rev-vdW-DF2 gives the reaction Si2Cl6* → 2 SiCl3* on Si-terminated C54-TiSi2(111) (remark: not checked against measurements) a reaction energy (each species adsorbed separately) of -1.27 eV.
LC-ωPBE-D3(BJ)/SMD//B3LYP-D4 predicts that the aqueous cleavage of the Si-Sn bond of SiH2(OH)-SnH3 (a cluster model of SiGeSn) by OH⁻ (3 further explicit waters, etchant at 1 mol/L, associative path) (remark: this method missed its lab check; the change with temperature is unreliable) has a log10 of the Eyring rate per bond in s⁻¹ (80 °C, 1 mol/L of etchant) of 4.4.
PBE0-D3(BJ)//ωB97X-D3(BJ) predicts that gaseous Sn(NEtMe)3 (name: tris(ethylmethylamido)tin) (remark: not checked against measurements) has a vertical ionization energy of 6.38 eV, a vertical electron affinity of 1.32 eV, an adiabatic electron affinity of 2.15 eV and an anion vertical detachment energy of 2.51 eV.
RPBE at r2SCAN's lattice predicts that N on the C site in 4H-SiC (4H polytype, charge +1, C3v symmetry, atom: the defect's N, with 4 Si as neighbours) has a single-atom (Einstein) wavenumber (stiffest axis, with all other atoms held) of 593 cm-1.
TASK gives interstitial hydrogen near the interface between amorphous Al2O3 and the underlying amorphous In3GaZn2O8 (amorphous Al2O3 layer, 5.8 Å away from interface 1, bonded to 1 oxygen when the charge is +1 and to 2 aluminum when it is -1) (remark: one site in one model; a metastable level in HSE06; its depth differs with its charge; the same calculation in HSE06 missed its lab check) a transition level above valence band of amorphous In3GaZn2O8 (0/-1) of 1.04 eV.
r2SCAN+rVV10 gives a 5-layer stack of MoS2 in AbA BcB AbA BaB CbC stacking (stacking listed bottom to top, anions in uppercase) (remark: not checked against measurements) a valence band maximum relative to the vacuum above (at Γ) of -5.447 eV, a share of the valence band maximum on layer 1 from the bottom of 9 %, a share of the valence band maximum on layer 2 from the bottom of 38 %, a share of the valence band maximum on layer 3 from the bottom of 35 %, a share of the valence band maximum on layer 4 from the bottom of 15 % and a share of the valence band maximum on layer 5 from the bottom of 2 %.
r2SCAN+rVV10 predicts that the reaction Si-N + HBr → Si-Br + H-N of one molecule with one Si-N bond in non-crystalline Si2N2O (one representative bond, length 1.75 Å, reacting Si center with 2 O and 2 N neighbors, departing N with 3 Si at 131° and 132° relative to the bond) (remark: a learned potential made the glass) has a zero-point correction to the energy of the molecule beside the bond before it reacts (relative to the free gas and the empty glass) of 0.08 eV and a zero-point correction to the reaction energy (from the free gas and the empty glass) of 0.18 eV.
scalar-relativistic r2SCAN gives a pair of neutral F and S atoms in vacuum (for the lowest-energy unrestricted determinant found) a net number of unpaired spins (1.4 Å apart) of 1.
LDA predicts that wurtzite AlN with Y on 8.33% of the cation sites ((0001) film at -2% biaxial strain, one quasi-random Al44Y4N48 cell) (remark: not checked against measurements) has a longitudinal sound speed along c at open circuit of 10.26 km/s.
r2SCAN+rVV10 predicts that a 180° domain wall lying on (10-10) in R3c LiNbO3 (X wall, -1% biaxial strain in the (0001) plane) (remark: not checked against measurements; the cell's two walls differ) has a wall energy of 201.8 mJ/m² and a barrier for the whole wall to move one step of 27.4 mJ/m².
r²SCAN predicts that an O atom (bonded to 2 In and 2 Ga; 3.18 Å from the defect) at an O vacancy holding one H (charge +1; as H on metal; the missing O was bonded to 1 In and 3 Ga; nearest metals Ga at 2.1 Å, Ga at 2.1 Å, In at 2.2 Å, Ga at 2.4 Å and Ga at 3.2 Å) in In-Ga-O in the amorphous phase (In:Ga at. ratio 1:2) (remark: not checked against measurements; a learned potential made the glass; without the cell's charged background, about 0.2 eV higher per unit of positive charge; with the core hole its sign may differ) has an initial-state O 1s binding-energy shift (relative to its element's mean in the defect-free film) of 0.60 eV and an initial-state O 1s binding-energy shift (relative to the same atom without the defect) of 0.01 eV.
B2GP-PLYP-D3(BJ)//ωB97X-D3(BJ) gives the gas-phase ion-pair formation e⁻ + AsOF2 → AsOF⁺ + F⁻ + e⁻ (remark: not checked against measurements) a thermochemical threshold energy at 0 K of 10.27 eV.
r2SCAN on r2SCAN+rVV10 geometries predicts that Ta_Li at the 180° (11-20) DW in R3c-LiTaO3 (Y-type wall, q = +4, defect at (0.25, 0.25, 0.25) in the rhombohedral cell of the paraelectric parent, 81 Å² of wall per defect) (remark: not checked against measurements; the periodic cell distorts the wall's potential step; uncorrected for its images' field, which can attract the wall) has a binding energy to the wall (positive if they attract) of 0.041 eV and a size of its energy difference between the two domains of 0.000 eV.
LAK on r2SCAN geometries gives an In atom (bonded to 6 O; to 5 O without the defect; 2.73 Å from the defect) at interstitial H (charge +1; as a hydroxyl; nearest metals Ga at 2.4 Å, In at 2.7 Å, Ga at 2.8 Å, Ga at 3.0 Å and In at 3.2 Å) in In-Ga-O in the amorphous phase (In:Ga at. ratio 2:1) (remark: such values missed their lab check, which had only other elements; a learned potential made the glass; the sign means little, as η is near 1) a quadrupole coupling C_Q of ¹¹⁵In of -257 MHz.
r2SCAN+rVV10 gives Au on the W site in 2H-WSe2 (remark: the spin is unsure) a unpaired electrons (charge +1) of 0.0, a unpaired electrons (charge 0) of 1 and a local moment on the Au atom (charge 0, in its PAW sphere) of 0.02 μB.
PBEsol gives non-polar orthorhombic (Pbcn) HfO2 with Sc on 6.25% of the cation sites, compensating vacancies on 1.56% of the O sites and uncompensated vacancies on 1.56% of the O sites (stress-free, one quasi-random Hf30Sc2O62 cell) (remark: not checked against measurements) a shortest edge of the pseudocubic cell of 4.913 Å, a middle edge of the pseudocubic cell of 5.194 Å and a longest edge of the pseudocubic cell of 5.685 Å.
ωB97M-V//ωB97X-D3(BJ) gives the gas-phase dissociative electron attachment e⁻ + HMe-amd → Me-amd + H⁻ (parent molecule: N,N'-dimethylacetamidine) (remark: not checked against measurements) a thermochemical threshold energy at 0 K of 3.27 eV.
HSE06 predicts that a vacancy of In in InGaZnO4 (P2/m) (Ga and Zn ordered in rows, charge -2, spin 1/2, on the In site with 6 O at a mean 2.19 Å, about Cs symmetry, nucleus: Ga with 5 O at 1.87 to 2.17 Å, 4.8 Å from the atom with the most spin, mean of 2 alike) (remark: the isotropic part lacks core polarization) has a principal ⁶⁹Ga hyperfine value (smallest in size) of -2.53 MHz, a principal ⁶⁹Ga hyperfine value (middle in size) of -3.12 MHz and a principal ⁶⁹Ga hyperfine value (largest in size) of -3.17 MHz.
ωB97M-V/C-PCM//B3LYP-D4 gives the aqueous cleavage of the Ge-O bond of Ge(OH)3-OSiH3 (a cluster model of SiGe's oxide) by acetic acid (3 further explicit waters, etchant at 1 mol/L, an alternative to the lowest path found, associative path) (remark: this method missed its lab check) a Gibbs energy barrier at 25 °C (largest rise from the reactants or any minimum reached first) of 73.5 kJ/mol.
ωB97M-V//r2SCAN+rVV10 with a CCSD(T) cluster correction gives the reaction SiH2Cl2(g) + H* → SiHCl2* + H2(g) (exchange with a surface group; the two bonds swap partners) at a surface Ge atom on hydrogen-terminated Ge(110) surface (1.36 nm² slab cell) (remark: not checked against measurements) an adsorption energy before reaction (negative if bound) of -0.27 eV, a reaction energy (from the separated reactants to the separated products) of -0.36 eV, a reaction energy (from the separated reactants to the adsorbed products, before desorption) of -0.41 eV and a desorption energy of the gaseous product of 0.05 eV.
PBEsol gives SrTiO3 crystallized in a perovskite lattice ((110) film at +0.5% biaxial strain, space group Cc, pseudocubic axes a ≤ b, single domain at 0 K and fixed strain) (remark: the same calculation in r2SCAN+rVV10 missed its lab check; a very soft mode makes the permittivity uncertain normal to the film; functionals disagree over twofold along one direction; functionals disagree on how polar it is; the cell is polar, so this may be a frozen ferroelectric's response; omits the quantum motion that keeps real SrTiO3 non-polar) a mean static permittivity of 220, a static permittivity normal to the film of 214, a static permittivity along a of 255, a static permittivity along b of 261 and a static permittivity along c of 146.
PBEsol gives Al- and Ta-codoped o-ZrO2 (Pca2₁), Al at 6.25% and Ta at 6.25% of the cation sublattice (no applied stress, one SQS realization with cell contents Zr28Al2Ta2O64) (remark: not checked against measurements) a lattice constant a of 5.257 Å, a lattice constant b of 5.012 Å and a lattice constant c of 5.045 Å.
scalar-relativistic MP2 gives an isolated pair of neutral S and Ar atoms (lowest electronic state found, relative to the separate atoms) (remark: not checked against measurements) an interaction energy (0.7 Å apart) of 282.5 eV, an interaction energy (0.8 Å apart) of 192.4 eV, an interaction energy (0.9 Å apart) of 127.8 eV, an interaction energy (1 Å apart) of 82.07 eV, an interaction energy (1.1 Å apart) of 52.06 eV and an interaction energy (1.2 Å apart) of 32.96 eV.
DD-PBE0 + transition-state theory with r2SCAN prefactors predicts that amorphous indium gallium zinc oxide (In:Ga:Zn = 1:2:1 in atomic ratio) with interstitial hydrogen (simulation cell of 171 atoms, sample ID 5) (remark: a learned potential made the glass; the activation energy is too high, to judge by measurements; the highest saddle's energy is only estimated) has a log10 of the defect's diffusivity in cm²/s (charge +1, at 100 °C) of -16.9, a log10 of the defect's diffusivity in cm²/s (charge +1, at 200 °C) of -13.7, a log10 of the defect's diffusivity in cm²/s (charge +1, at 300 °C) of -11.6 and a log10 of the defect's diffusivity in cm²/s (charge +1, at 400 °C) of -10.2.
one-shot HSE06 on r2SCAN+rVV10 orbitals and geometries gives a vacuum-separated Hf0.5Zr0.5O2 (112) slab containing 16 cation planes and constructed from the tetragonal structure (space group P42/nmc) (pristine surface, alternating planes of hafnium and zirconium, indexed using lattice parameters 3.6, 3.6 and 5.2 Å) (remark: not checked against measurements; it may have no barrier to the lower form; only metastable; the k-mesh can miss a band edge) an electron affinity (from the bulk band edge, mean of both faces) of 1.92 eV.
HISS gives an O vacancy near the interface of SiO2 on polar GaN surfaces (1.4 Å from the N-face GaN (000-1) interface (interface 2) into the amorphous SiO2, bonded to 2 Si) (remark: one site in one model; includes a wider rearrangement of the stack; not converged with the cell's size; the same calculation in HSE06 missed its lab check) an effective correlation energy U (charge +1) of -2.53 eV.
vdW-DF2 predicts that BuOH adsorbed on bare TiN(100) (0.86 intact molecules per nm²) has a shortest bond from adsorbate O to surface Ti of 2.35 Å.
ωB97M-V/C-PCM//B3LYP-D4 gives the aqueous Si(OSiH3)3-GeH3 + HO2⁻ reaction (oxidation at the Si–Ge bond, cluster model of SiGe under native oxide) (3 extra explicit H2O, [etchant] = 1 M, multistep oxidation pathway) (remark: this method missed its lab check) a Gibbs energy of the reactant complex relative to the separated reactants (25 °C) of 30.8 kJ/mol, a Gibbs energy of the intermediate relative to the separated reactants (adduct, 25 °C) of -14.2 kJ/mol, a Gibbs energy of the second transition state relative to the separated reactants (Ge-O forms, Si-Ge breaks, O-O breaks and H transfer, 25 °C) of 20.8 kJ/mol and a Gibbs energy of the product complex relative to the separated reactants (25 °C) of -473.6 kJ/mol.
scalar-relativistic MP2 gives a pair of neutral Rb and Cd atoms in vacuum (lowest-energy electronic solution found, classical scattering integral over the repulsive part of the pair potential, energy as ECM) (remark: not checked against measurements) a momentum-transfer cross section (at 100 eV) of 5.02 Å², a momentum-transfer cross section (at 300 eV) of 3.13 Å², a momentum-transfer cross section (at 1000 eV) of 1.77 Å² and a momentum-transfer cross section (at 3000 eV) of 0.925 Å².
r2SCAN molecular dynamics predicts that the recoil ejection of Cu from the surface of initially bare Cu(111), then modified (added H: 13.7 per nm²) (kick along the outward normal to the Cu atom, which has 9 Cu-Cu and 3 Cu-H bonds to the surface and lies 0.79 Å below the highest atom, 0.66 nm² cell at 0 K, one trajectory after a recoil of 5.653 eV) has a force pulling the Cu back (at 130.55 fs) of 0.61 eV/Å and a force pulling the Cu back (at 174.55 fs) of 0.27 eV/Å.
LAK on r2SCAN geometries gives an O atom (bonded to 1 In, 1 Ga and 2 Zn at 1.81 to 2.19 Å) in amorphous In-Ga-Zn oxide (In:Ga:Zn = 1:1:2) (defect-free, quenched sample 1) (remark: such values missed their lab check; a learned potential made the glass) a quadrupole coupling C_Q of ¹⁷O of -2.01 MHz.
B2GP-PLYP-D3(BJ)//ωB97X-D3(BJ) gives the gas-phase dissociative electron attachment e⁻ + NbCl4(SMe) → NbCl3(SMe) + Cl⁻ (remark: not checked against measurements) a thermochemical threshold energy at 0 K of -0.45 eV.